First-principles data

With DFT-r2SCAN, we obtain for Ba7H12I2 [P-6] a mean Bader charge on barium atoms of 1.45 e, a mean Bader charge on hydrogen atoms of -0.72 e and a mean Bader charge on iodine atoms of -0.76 e.
With DFT-r2SCAN, we obtain for CaGaTeO5 [C2/c] a mean Bader charge on calcium atoms of 1.66 e, a mean Bader charge on gallium atoms of 1.92 e, a mean Bader charge on tellurium atoms of 2.90 e and a mean Bader charge on oxygen atoms of -1.29 e.
With DFT-r2SCAN, we obtain for Ag3F5 [C2/m] a mean Bader charge on silver atoms of 1.12 e and a mean Bader charge on fluorine atoms of -0.67 e.
Calculations on Ti3VAl2 [Cmmm] with DFT-r2SCAN yield a mean Bader charge on titanium atoms of 0.79 e, a mean Bader charge on vanadium atoms of -0.46 e and a mean Bader charge on aluminum atoms of -0.95 e.
With DFT-r2SCAN, we obtain for CuSn4 [P4/mmm] a mean Bader charge on copper atoms of -0.24 e and a mean Bader charge on tin atoms of 0.06 e.
With DFT-r2SCAN, we obtain for Sc4MgRhGa2 [R-3m] a mean Bader charge on scandium atoms of 1.40 e, a mean Bader charge on magnesium atoms of 1.22 e, a mean Bader charge on rhodium atoms of -2.19 e and a mean Bader charge on gallium atoms of -2.32 e.
Calculations on V14MoRu [P4/mmm] with DFT-r2SCAN yield a mean Bader charge on vanadium atoms of 0.21 e, a mean Bader charge on molybdenum atoms of -1.13 e and a mean Bader charge on ruthenium atoms of -1.81 e.
With r2SCAN+rVV10, we obtain for Ag2SbTe2 [P-1] a mean Bader charge on silver atoms of 0.14 e, a mean Bader charge on antimony atoms of 0.34 e and a mean Bader charge on tellurium atoms of -0.31 e.
With DFT-r2SCAN, we obtain for Sr2Zn3InAl4 [P-4m2] a mean Bader charge on strontium atoms of 1.33 e, a mean Bader charge on zinc atoms of -1.14 e, a mean Bader charge on indium atoms of -0.91 e and a mean Bader charge on aluminum atoms of 0.42 e.
Calculations on Zr6Co2Ga [Immm] with DFT-r2SCAN yield a mean Bader charge on zirconium atoms of 0.92 e, a mean Bader charge on cobalt atoms of -1.95 e and a mean Bader charge on gallium atoms of -1.65 e.
Calculations on SrFeIrO5 [P-1] with r2SCAN+U yield a mean Bader charge on strontium atoms of 1.65 e, a mean Bader charge on iron atoms of 1.79 e, a mean Bader charge on iridium atoms of 2.11 e and a mean Bader charge on oxygen atoms of -1.11 e.
With DFT-r2SCAN, we obtain for Au3Al [C2/m] a mean Bader charge on gold atoms of -0.65 e and a mean Bader charge on aluminum atoms of 1.96 e.